DFT results

crystal & symmetry & case & functional & remark & top zone-centre optical mode [cm^-1] \\
\hline
C8H12O4 & P-1, #2 & at p = 2 GPa & r²SCAN+D3(BJ) & without LO-TO splitting & 3622 \\